With r2SCAN+rVV10, we obtain for a free-standing (101) film of 5 cation layers cut from monoclinic (P21/c) HfO2 (bare) (remark: not checked against measurements; the k-mesh can miss a band edge) an EA (bulk band edge, higher-vacuum-level surface) of 2.85 eV and an electron affinity measured from the bulk EC to the lower of the two surface vacuum levels of 2.13 eV. Calculations on a free-standing (110) slab of tetragonal (P42/nmc) ZrO₂ with 4 cation layers (indexed on a 3.6 × 3.6 × 5.2 Å cell, bare, held to its symmetry) with one-shot HSE06 on r2SCAN+rVV10 orbitals and geometries (remark: not checked against measurements; keeps its phase only while its symmetry is held; the k-mesh can miss a band edge) yield an Eea relative to the bulk conduction-band edge (mean of both sides) of 3.10 eV. Calculations on a polar o-phase (Pca21) Hf₀.₅Zr₀.₅O₂ (011) film with 4 layers of metal ions and vacuum on both sides (polar axis c, Hf and Zr in alternate planes, with 1 × (OH⁻ added on the positive face and H⁺ added on the negative face) per 37 Å² cell) with r2SCAN+rVV10 (remark: not checked against measurements; sensitive to the arrangement of H; the k-mesh can miss a band edge) yield an Eea relative to the bulk conduction-band edge (positively polarised face) of 2.71 eV and a χ (bulk CBM, P⁻ surface) of 1.57 eV.